First-principles data

An In atom (bonded to 6 O; 2.78 Å from the defect) at interstitial H (charge -1; as a hydroxyl; nearest metals Zn at 2.2 Å, In at 2.4 Å, In at 2.6 Å, In at 2.8 Å and Ga at 3.3 Å) in a-InGaZnO (In:Ga:Zn = 2:3:1) was studied in DFT (r2SCAN) (remark: not checked against measurements; a learned potential made the glass; metals trap two of the electrons, and in HSE06 such forms are almost never as stable as charge +1; without the cell's charged background, about 0.2 eV higher per unit of positive charge; with the core hole its sign may differ), where its initial-state In 1s core-level binding energy shift relative to the In average in the defect-free film equals 0.30 eV and its initial-state In 1s core-level binding energy shift relative to the same atom in the defect-free structure equals 0.32 eV.
An In atom (neighbours O at 2.10, 2.10, 2.22, 2.34 and 2.43 Å; H at 1.82 Å; nearest metal In at 3.23 Å; 1.82 Å from the defect) at interstitial H (charge -1; as H on metal; nearest metals In at 1.8 Å, In at 1.9 Å, Ga at 2.8 Å, In at 3.1 Å and In at 3.4 Å) in non-crystalline In-Ga oxide of metal composition In:Ga = 3:1 was studied in DFT (r2SCAN) (remark: not checked against measurements; a learned potential made the glass; usually not the lowest form at this charge; without the cell's charged background, about 0.2 eV higher per unit of positive charge; with the core hole its sign may differ), where its initial-state In 1s core-level binding energy shift relative to the In average in the defect-free film equals 0.10 eV and its initial-state In 1s core-level binding energy shift relative to the same atom in the defect-free structure equals -0.03 eV.
Within DFT (r2SCAN), an In atom (bonded to 6 O; 3.94 Å from the defect) at an O vacancy holding one H (charge -1; as H on metal; the missing O was bonded to 3 In and 1 Zn; nearest metals In at 1.8 Å, In at 2.3 Å, Zn at 2.7 Å, In at 3.7 Å and In at 3.8 Å) in amorphous In-Zn oxide (In:Zn = 2:1) (remark: not checked against measurements; a learned potential made the glass; it may ionize in a larger cell; metals trap two of the electrons, and in HSE06 such forms are almost never as stable as charge +1; without the cell's charged background, about 0.2 eV higher per unit of positive charge; with the core hole its sign may differ) is found to have an initial-state In 1s core-level binding energy shift relative to the In average in the defect-free film of -0.64 eV and an initial-state In 1s core-level binding energy shift relative to the same atom in the defect-free structure of -0.47 eV.
Within DFT (r2SCAN), an In atom (bonded to 6 O; 3.55 Å from the defect) at an O vacancy with one H 2.4 Å away (charge -1; as H on metal; the missing O was bonded to 1 In and 2 Zn; the metals nearest to the vacant site are Zn at 1.5 Å, Zn at 1.6 Å, In at 2.4 Å, Zn at 2.8 Å and Zn at 2.9 Å) in a-InGaZnO (In:Ga:Zn = 5:1:6) (remark: not checked against measurements; a learned potential made the glass; it may ionize in a larger cell; metals trap two of the electrons, and in HSE06 such forms are almost never as stable as charge +1; without the cell's charged background, about 0.2 eV higher per unit of positive charge; with the core hole its sign may differ) is found to have an initial-state In 1s core-level binding energy shift relative to the In average in the defect-free film of -0.10 eV and an initial-state In 1s core-level binding energy shift relative to the same atom in the defect-free structure of 0.02 eV.
Within DFT (r2SCAN), an In atom (bonded to 5 O; to 6 O without the defect; 2.49 Å from the defect) at interstitial H (charge -1; as a hydroxyl; nearest metals Zn at 2.2 Å, In at 2.4 Å, In at 2.5 Å, In at 2.7 Å and In at 3.1 Å) in non-crystalline In-Zn oxide of metal composition In:Zn = 5:1 (remark: not checked against measurements; a learned potential made the glass; the structure isn't a minimum in HSE06; it may ionize in a larger cell; metals trap two of the electrons, and in HSE06 such forms are almost never as stable as charge +1; includes a lasting rearrangement of the glass; without the cell's charged background, about 0.2 eV higher per unit of positive charge; with the core hole its sign may differ) is found to have an initial-state In 1s core-level binding energy shift relative to the In average in the defect-free film of -0.12 eV and an initial-state In 1s core-level binding energy shift relative to the same atom in the defect-free structure of 0.03 eV.
Within DFT (r2SCAN), an In atom (bonded to 6 O; 3.41 Å from the defect) at interstitial H (charge -1; as a hydroxyl; nearest metals Zn at 2.4 Å, In at 2.6 Å, Ga at 2.6 Å, In at 2.7 Å and In at 2.9 Å) in a-InGaZnO (In:Ga:Zn = 3:1:1) (remark: not checked against measurements; a learned potential made the glass; metals trap two of the electrons, and in HSE06 such forms are almost never as stable as charge +1; includes a lasting rearrangement of the glass; without the cell's charged background, about 0.2 eV higher per unit of positive charge; with the core hole its sign may differ) is found to have an initial-state In 1s core-level binding energy shift relative to the In average in the defect-free film of -0.18 eV and an initial-state In 1s core-level binding energy shift relative to the same atom in the defect-free structure of 0.42 eV.
An In atom (bonded to 6 O; 2.72 Å from the defect) at interstitial H (charge -1; as a hydroxyl; nearest metals In at 2.4 Å, In at 2.7 Å, In at 2.8 Å, Ga at 2.9 Å and In at 3.4 Å) in amorphous In-Ga-Zn oxide (In:Ga:Zn = 10:1:1) was studied in DFT (r2SCAN) (remark: not checked against measurements; a learned potential made the glass; the structure isn't a minimum in HSE06; it may ionize in a larger cell; metals trap two of the electrons, and in HSE06 such forms are almost never as stable as charge +1; includes a lasting rearrangement of the glass; without the cell's charged background, about 0.2 eV higher per unit of positive charge; with the core hole its sign may differ), where its initial-state In 1s core-level binding energy shift relative to the In average in the defect-free film equals 0.26 eV and its initial-state In 1s core-level binding energy shift relative to the same atom in the defect-free structure equals 0.07 eV.
An In atom (with a share of the trapped electrons; neighbours O at 2.10, 2.17, 2.24, 2.37 and 2.49 Å; nearest metal In at 3.07 Å; 1.82 Å from the defect) at an O vacancy with one H 2.2 Å away (charge -1; as H on metal; the missing O was bonded to 2 In and 1 Zn; the metals nearest to the vacant site are In at 1.6 Å, In at 1.8 Å, Zn at 2.3 Å, In at 3.2 Å and In at 3.3 Å) in non-crystalline In-Zn oxide of metal composition In:Zn = 1:1 was studied in DFT (r2SCAN) (remark: not checked against measurements; a learned potential made the glass; the structure isn't a minimum in HSE06; it may ionize in a larger cell; metals trap two of the electrons, and in HSE06 such forms are almost never as stable as charge +1; without the cell's charged background, about 0.2 eV higher per unit of positive charge; with the core hole its sign may differ), where its initial-state In 1s core-level binding energy shift relative to the In average in the defect-free film equals 0.42 eV and its initial-state In 1s core-level binding energy shift relative to the same atom in the defect-free structure equals 0.41 eV.
Within DFT (r2SCAN), an In atom (bonded to 6 O; to 5 O without the defect; 2.51 Å from the defect) at interstitial H (charge -1; as a hydroxyl; nearest metals In at 2.4 Å, Ga at 2.5 Å, In at 2.5 Å, In at 2.6 Å and Zn at 2.7 Å) in a-InGaZnO (In:Ga:Zn = 4:1:1) (remark: not checked against measurements; a learned potential made the glass; it may ionize in a larger cell; metals trap two of the electrons, and in HSE06 such forms are almost never as stable as charge +1; includes a lasting rearrangement of the glass; without the cell's charged background, about 0.2 eV higher per unit of positive charge; with the core hole its sign may differ) is found to have an initial-state In 1s core-level binding energy shift relative to the In average in the defect-free film of 0.13 eV and an initial-state In 1s core-level binding energy shift relative to the same atom in the defect-free structure of 0.10 eV.
An In atom (bonded to 6 O; to 5 O without the defect; 3.87 Å from the defect) at interstitial H (charge -1; as H on metal; nearest metals Ga at 1.8 Å, In at 1.9 Å, In at 3.0 Å, In at 3.6 Å and In at 3.7 Å) in non-crystalline In-Ga oxide of metal composition In:Ga = 1:1 was studied in DFT (r2SCAN) (remark: not checked against measurements; a learned potential made the glass; usually not the lowest form at this charge; includes a lasting rearrangement of the glass; without the cell's charged background, about 0.2 eV higher per unit of positive charge; with the core hole its sign may differ), where its initial-state In 1s core-level binding energy shift relative to the In average in the defect-free film equals -0.45 eV and its initial-state In 1s core-level binding energy shift relative to the same atom in the defect-free structure equals -0.44 eV.
Within DFT (r2SCAN), an In atom (neighbours O at 2.12, 2.14, 2.16, 2.18, 2.19 and 2.19 Å; nearest metal Ga at 2.95 Å) in amorphous In-Ga-Zn oxide (In:Ga:Zn = 3:2:1) (defect-free, quenched sample 3) (remark: not checked against measurements; a learned potential made the glass) is found to have an initial-state In 1s core-level binding energy shift relative to the In average in the defect-free film of -0.57 eV.